First-principles data

With DFT (r2SCAN), we obtain for La2RhAgAu (P21/m) a lanthanum 5d occupation number per atom of 2.1, an occupied La 5d band center relative to the Fermi level of -2.30 eV, a lanthanum 4f occupation number per atom of 0.2, an occupied La 4f band center relative to the Fermi level of -2.10 eV, a rhodium 4d occupation number per atom of 8.3 and an occupied Rh 4d band center relative to the Fermi level of -2.44 eV. Calculations on Zr<sub>2</sub>PdAl<sub>6</sub> (P-3m1) with DFT (r2SCAN) yield a zirconium 4d occupation number per atom of 3.2, an occupied Zr 4d band center relative to the Fermi level of -2.08 eV, a palladium 4d occupation number per atom of 9.3, an occupied Pd 4d band center relative to the Fermi level of -4.48 eV, an aluminum 3p occupation number per atom of 2.2 and an occupied Al 3p band center relative to the Fermi level of -3.75 eV.